Within HSE06, orthorhombic Cs2 Mg1 Po2 in Ibam is found to have a calculated least direct gap of 2.55 eV, a calculated band gap with spin-orbit coupling of 1.83 eV and a calculated least direct gap with spin-orbit coupling of 1.83 eV.
monoclinic Hg1 K2 S4 Sn1 in C2 was studied in HSE06, where its calculated least direct gap equals 3.05 eV, its calculated band gap with spin-orbit coupling equals 2.74 eV and its calculated least direct gap with spin-orbit coupling equals 3.05 eV.